Simulation summary

Formula & System & Theory & Remark & Result \\
\hline
clean (111) surface of iridium & band of the antisymmetric C-H stretch of CH3 bonded to C (4 modes per cell) at the reacting site after the step ZnEt* → Zn* + Et* (earlier: ZnEt2 dissociates at its bond to Et), 1.0 nm² supercell & DFT (PBEsol) & not checked against measurements; the product may have lower forms & infrared band strength per cell for out-of-plane polarisation 30 km/mol \\
amorphous InGaZnO₄ slab bearing 6.9 OH per square nanometer of surface & band of the C-C stretch of CH3 bonded to C (mixed with the O-C stretch of CH2 bonded to C and O; the higher in wavenumber of 2 such; one mode per cell) at the reacting site after the step O-H* + Si(OEt)4 → O-Si(OEt)3* + EtOH, 1.2 nm² supercell & rev-vdW-DF2 & not checked against measurements; one small patch, and a learned potential made the glass; the product may have lower forms & infrared band strength per cell for out-of-plane polarisation 1.4 km/mol \\
clean (111) surface of rhodium & band of the symmetric C-H stretch of CH2 bonded to C and Zn (mixed with the antisymmetric C-H stretch of CH3 bonded to C; one mode per cell) at the reacting site after the step ZnEt2 → ZnEt* + Et*, 1.0 nm² supercell & DFT (PBEsol) & not checked against measurements; the product may have lower forms & infrared band strength per cell for out-of-plane polarisation 2.4 km/mol \\
clean (110) surface of molybdenum & band of the antisymmetric stretch of H bonded to Mo and Si (mixed with the symmetric stretch of H bonded to Mo and Si; one mode per cell) at the reacting site after the step SiH2Cl* → SiH2* + Cl* (earlier: SiH2Cl2 dissociates at its bond to Cl), 1.1 nm² supercell & r2SCAN+rVV10 & not checked against measurements; the product may have lower forms & infrared band strength per cell for out-of-plane polarisation 0.7 km/mol \\
amorphous Si₃N₄ at surface coverages of 4.3 nm⁻² for NH₂ and 4.3 nm⁻² for NH & band of the twist of NH2 bonded to Hf and Si (one mode per cell) at the reacting site after the step N-H* + HfCl4 → N-HfCl3* + HCl, 1.2 nm² supercell & DFT (PBEsol) & not checked against measurements; one small patch, and a learned potential made the glass; the product may have lower forms; rough, from few k-points & in-plane IR intensity per cell (x + y) 420 km/mol \\
low-cristobalite SiO₂(101) (single-silanol coverage: 4.9 nm⁻²) & band of the Si-O stretch of OH bonded to Ga and Si (one mode per cell) at the reacting site before the step Ga-O-H* + HfCl4 → Ga-O-HfCl3* + HCl (earlier: GaMe3 binds at O-H and loses Me as CH4, then H2O replaces the grafted group's Me with OH, releasing CH4 (twice)), 1.6 nm² supercell & rev-vdW-DF2 & not checked against measurements & infrared band strength per cell for out-of-plane polarisation 13 km/mol \\
bare Cu(100) & band of the rock of CH3 bonded to N (mixed with the antisymmetric N-C stretch of CH3 bonded to N; the 4th highest in wavenumber of 4 such; one mode per cell) at the reacting site after the step SiMe3(NMe2) → SiMe3* + NMe2*, 1.0 nm² cell & r2SCAN+rVV10 & not checked against measurements; the product may have lower forms & infrared band strength per cell for out-of-plane polarisation 0.0 km/mol \\
2×1-reconstructed (100) face of germanium with one hydrogen atom chemisorbed on every dimer atom & band of the bend of GeH bonded to three Ge (2 modes per cell) at the reacting site before the step Ge-H* + Hf(NEtMe)4 → Ge-NEtMe* + HfH(NEtMe)3, 1.3 nm² supercell & DFT (PBEsol) & not checked against measurements & infrared band strength per cell for out-of-plane polarisation 0.2 km/mol \\
Si(100)-(2×1) with coadsorbed OH and H (one pair per dimer, all OH along one edge of the dimer row) & band of the bend of OH bonded to Si (the higher in wavenumber of 2 such; one mode per cell) at the reacting site before the step O-H* + O-MoO2Cl* → (O)2MoO2* + HCl (earlier: MoO2Cl2 binds at O-H and loses Cl as HCl), 1.2 nm² supercell & r2SCAN+rVV10 & not checked against measurements & infrared band strength per cell for out-of-plane polarisation 9.1 km/mol \\
clean (110) surface of tungsten & band of the skeletal bend at CH bonded to two C and Ru (mixed with the bend of CH bonded to two C and Ru; skeletal bend at Ru bonded to five C and four W; the higher in wavenumber of 2 such; 2 modes per cell) at the reacting site after the step RuCp2 → Ru(C5H5)* + C5H5*, 1.1 nm² supercell & DFT (PBEsol) & not checked against measurements; the product may have lower forms & infrared band strength per cell for out-of-plane polarisation 0.2 km/mol \\
Ru(0001) with a (2×2) O adlayer at quarter-monolayer coverage in hcp hollows & band of the antisymmetric Hf-N stretch of N bonded to two C and Hf (mixed with the skeletal bend at N bonded to two C and Hf; rock of CH3 bonded to N; one mode per cell) at the reacting site after the step Hf(NMe2)4 → Hf(NMe2)3* + NMe2*, 1.0 nm² supercell & DFT (PBEsol) & not checked against measurements; the product may have lower forms & infrared band strength per cell for out-of-plane polarisation 1.4 km/mol \\
hydroxylated α-Al₂O₃(0001) surface with 15.3 bridging OH groups per nm² & band of the symmetric C-H stretch of CH2 bonded to two C (one mode per cell) at the reacting site after the step O-H* + Ru(EtCp)2 → O-Ru(EtCp)* + EtCpH, 1.4 nm² supercell & DFT (PBEsol) & not checked against measurements; the product may have lower forms & infrared band strength per cell for out-of-plane polarisation 2.2 km/mol \\
hydroxylated monoclinic ZrO2(001), with 7.5 bridging OH per nm² & band of the bend of OH bonded to two Zr (the highest in wavenumber of 3 such; 2 modes per cell) at the reacting site before the step O-H* + HfCl4 → O-HfCl3* + HCl, 1.1 nm² cell & r2SCAN+rVV10 & not checked against measurements & infrared band strength per cell for out-of-plane polarisation 4.0 km/mol \\
zinc-blende ZnS(110), with one H2S for each top Zn, a third of them split into SH and H & band of the wag of SH2 bonded to Zn (mixed with the rock of SH2 bonded to Zn; the lower in wavenumber of 2 such; one mode per cell) at the reacting site after the step S-H* + SiMe3(NMe2) → S-SiMe3* + HNMe2, 1.2 nm² cell & r2SCAN+rVV10 & not checked against measurements; the product may have lower forms & infrared band strength per cell for out-of-plane polarisation 0.6 km/mol \\
AlN(101̄0) passivated with one NH₂ group on every outermost Al and one H atom on every outermost N & band of the Mo-O stretch of O bonded to Mo (mixed with the twist of NH2 bonded to Al and Mo; bend of NH bonded to three Al; the lower in wavenumber of 2 such; one mode per cell) at the reacting site after the step N-H* + MoO2Cl2 → N-MoO2Cl* + HCl, 0.9 nm² supercell & r2SCAN+rVV10 & not checked against measurements; the product may have lower forms & infrared band strength per cell for out-of-plane polarisation 30 km/mol \\
Si₀.₅Ge₀.₅(100)-(2×1):H (one H bonded to each dimer atom) & band of the symmetric C-H stretch of CH2 bonded to C and N (one mode per cell) at the reacting site after the step Si-H* + Hf(NEtMe)4 → Si-Hf(NEtMe)3* + HNEtMe, 1.2 nm² supercell & DFT (PBEsol) & not checked against measurements; one random arrangement of the alloy; the product may have lower forms; rough, from few k-points & in-plane IR intensity per cell (x + y) 31 km/mol \\